Within TASK, GePb2Si7 [Imm2, orthorhombic] (remark: doubtful: the gap is so narrow that the bands may be crossed or inverted) is found to have a computed VBM–CBM gap of 0.10 eV.
W3Rh5 [Amm2] (at 6 GPa) was studied in HSE06 hybrid DFT, where its computed VBM–CBM gap equals 0.00 eV.
AgIn2PSe2 [I-4m2] was studied in HSE06 hybrid DFT, where its computed VBM–CBM gap equals 0.88 eV.
Within HSE06 hybrid DFT, GdOs2Si2 [I4/mmm, tetragonal] is found to have a computed VBM–CBM gap of 0.00 eV.